Crystal  Symmetry  System  Theory  Remark  Highest zone-center phonon [cm⁻¹]
WC-type CrC  P-6m2  -1% biaxial strain in the (0001) plane  DFT-PBEsol  without LO-TO splitting  639